With optB88-vdW, we obtain for Y$_{2}$Re$_{4}$SiGeC$_{2}$ (Amm2) (remark: doubtful: it includes the strain energy of another functional's geometry) a mixing energy relative to YRe$_{2}$SiC and YRe$_{2}$GeC in the Cmcm structure of -1.364 meV per atom.